Pt3PdS8 in R-3m by HSE06+D3(BJ) (remark: doubtful: it includes the strain energy of another functional's geometry) → formation energy -0.43 eV per atom
tetragonal VNi in P4/mmm by HSE06 → formation energy -0.11 eV per atom
rhombohedral CoNi in R-3m by SCAN (remark: doubtful: it includes the strain energy of another functional's geometry) → formation energy 0.00 eV per atom
tetragonal TiNi4Al3 in I4/mmm by r2SCAN → formation energy -0.66 eV per atom
Ba2SrP2O8 in R-3m by HSE06 → formation energy -3.06 eV per atom
monoclinic Ni5Sn in C2/m, spins ferromagnetic by PBEsol → formation energy -0.12 eV per atom
tetragonal CaAg2SnTe4 in I-42m by PBEsol → formation energy -0.39 eV per atom
tetragonal Mg3S2Se in P-4m2 by PBEsol → formation energy -1.34 eV per atom
trigonal TiMoSiC3 in P3m1 by r2SCAN → formation energy -0.03 eV per atom
monoclinic Mg2Hg2Zn3CdS8 in Pm by PBEsol → formation energy -0.75 eV per atom
monoclinic NbTiW4CN5 in Pm by PBEsol → formation energy -0.81 eV per atom
TaIrCuIn in F-43m by SCAN (remark: doubtful: it includes the strain energy of another functional's geometry) → formation energy -0.28 eV per atom
rhombohedral Mg2PbBe2Te5 in R3m by r2SCAN → formation energy -0.57 eV per atom
cubic La6BiSe8 in Fm-3m by r2SCAN → formation energy -1.95 eV per atom
rhombohedral ordered Hg0.4Zn0.6Te in R3m by WC → formation energy -0.22 eV per atom
monoclinic PtCo2NiGe4 in Pm by PBEsol → formation energy -0.38 eV per atom
tetragonal Ta2CrRu in P4/mmm by PBEsol → formation energy -0.28 eV per atom
rhombohedral Sn2SBr2 in R-3m by rev-vdW-DF2 → formation energy -0.81 eV per atom
tetragonal MgZn4S3Se2 in I-4m2 by PET-MAD-S 1.6 (machine-learned potential) → formation energy -1.06 eV per atom
monoclinic K2ZnCl4 in C2/m by PBEsol → formation energy -1.60 eV per atom
tetragonal Sc2NiGa in P4/mmm by r2SCAN → formation energy -0.59 eV per atom
orthorhombic NaLi2AgI4 in Ama2 by PET-MAD-S 1.6+D3(BJ) (machine-learned potential) → formation energy -1.29 eV per atom
monoclinic Fe7Pb7F34 in C2/m by r2SCAN (remark: not the ground state) → formation energy -2.60 eV per atom
Nb5Se2 in I4/mmm by r²SCAN+D3(BJ) → formation energy -0.53 eV per atom